DFT results

Calculations on RbLiBr2 in Cmcm with r2SCAN+rVV10 yield a Li quadrupolar coupling magnitude of 0.034 MHz and a highest zero-field quadrupole resonance frequency of the Li nuclei of 0.018 MHz.
Calculations on ZnSn2Bi in R3m with r2SCAN+rVV10 yield a Bi quadrupolar coupling magnitude of 197 MHz and a highest zero-field quadrupole resonance frequency of the Bi nuclei of 32.8 MHz.
Calculations on Gd2Ge2O7 in Fd-3m with r2SCAN meta-GGA yield a Ge quadrupolar coupling magnitude of 4.80 MHz and a highest zero-field quadrupole resonance frequency of the Ge nuclei of 0.800 MHz.
With r2SCAN meta-GGA, we obtain for La6Ga2N in C2/m, #12 a N quadrupolar coupling magnitude of 0.053 MHz and a highest zero-field quadrupole resonance frequency of the N nuclei of 0.051 MHz.
Calculations on Rb2BePo2 in Ibam, #72 with r2SCAN+rVV10 yield a Be quadrupolar coupling magnitude of 0.046 MHz, a highest zero-field quadrupole resonance frequency of the Be nuclei of 0.023 MHz, a principal EFG component V_zz at the Po site of -39.0 ×10²¹ V/m² and an EFG asymmetry parameter η at the Po site of 0.20.
With r2SCAN meta-GGA, we obtain for SrFeNiAs2 in I-4m2, #119 an As quadrupolar coupling magnitude of 31.4 MHz and a highest zero-field quadrupole resonance frequency of the As nuclei of 17.9 MHz.
With r2SCAN meta-GGA, we obtain for Ca2NbPt3Ge4 in P-4m2, #115 a Nb quadrupolar coupling magnitude of 13.1 MHz and a highest zero-field quadrupole resonance frequency of the Nb nuclei of 2.18 MHz.
With r2SCAN meta-GGA, we obtain for hexagonal Tb(OH)3 a H quadrupolar coupling magnitude of 0.312 MHz and a highest zero-field quadrupole resonance frequency of the H nuclei of 0.235 MHz.